First-principles data

We ran DSH on Sb on the Si site in BaUSi2O8 [Cmcm] (1 in 4) and found that its computed HOMO-LUMO gap is 3.647 eV, its total spin moment ms of the cell is 1 Bohr magnetons and its highest spin moment of any atom is 0.317 Bohr magnetons.